Computed values

[r²SCAN ΔSCF on r²SCAN+rVV10 geometries] hydroxyl-terminated α-Al2O3(0001) at a bridging OH coverage of 15.3 nm⁻², surface Al atom (bonded to 5 O, and to O of the adsorbate; 0.9 Å below the adsorbate-free surface's top heavy atom) beside the adsorbed product of the step OH* + MeSO3H → O3SMe* + H2O, surface coverage 0.73 nm⁻² (remark: its lab check passed, but had no case like this; the product may have lower forms): Al 2p3/2 core-level shift with respect to the substrate line = 0.31 eV, initial-state contribution to the Al 2p3/2 core-level shift relative to the substrate peak = 0.15 eV, final-state contribution to the Al 2p3/2 core-level shift relative to the substrate peak = 0.16 eV
[RPBE ΔSCF on r²SCAN+rVV10 geometries] bare, unpassivated (110) RuAl, surface Al atom (bonded to 6 Ru and 4 Al, and to I of the adsorbate; 0.1 Å below the adsorbate-free surface's top heavy atom; one of 2 alike) beside intact adsorbed SiI4, surface coverage 1.00 nm⁻² (remark: its lab check passed, but had no case like this; at best metastable, as a reacted form is lower): Al 2p3/2 core-level shift with respect to the substrate line = 0.30 eV
[r²SCAN ΔSCF on r²SCAN+rVV10 geometries] bare, unpassivated (110) NiAl, surface Al atom (bonded to 6 Ni and 2 Al, and to N of the adsorbate; 0.2 Å above the adsorbate-free surface's top heavy atom) beside intact adsorbed tBuNH2, surface coverage 1.08 nm⁻² (remark: its lab check passed, but had no case like this): Al 2p3/2 core-level shift with respect to the substrate line = 0.37 eV, initial-state contribution to the Al 2p3/2 core-level shift relative to the substrate peak = 0.48 eV, final-state contribution to the Al 2p3/2 core-level shift relative to the substrate peak = -0.11 eV
[HSE06 ΔSCF on r²SCAN+rVV10 geometries] AlN(10-10) fully covered with Al-NH2 and N-H groups (one NH2 per top Al, one H per top N), Al atom (in AlBr2; bonded to 2 Br, and to 3 N of the surface) of the adsorbed product of the step N-H* + AlBr3 → N-AlBr2* + HBr, surface coverage 1.08 nm⁻² (remark: not checked against measurements; the product may have lower forms): Al 2p3/2 XPS peak shift in binding energy, referenced to Al with 3 bonded Br neighbours in AlBr3 vapour = -3.67 eV